Calculations on the band of the bend of OH bonded to Hf and Si (one mode per cell) at the reacting site before the step O-HfCl3* + MeOH → O-HfCl2(OMe)* + HCl (earlier: HfCl4 binds at O-H and loses Cl as HCl) on SiO2(101) (α-cristobalite, 4.9 single silanols/nm²) (A_cell = 1.6 nm²) with DFT (PBEsol) (remark: not checked against measurements) yield an out-of-plane IR intensity per cell of 78 km/mol.